SevenNet-0 (machine-learned potential) run on Ga3Fe5N (space group #107) (remark: doubtful: the cell and its end members may not have kept one structure) finished: Fe8N–Ga8N mixing energy (I4/mmm endmembers as reference) = -175.6 meV per atom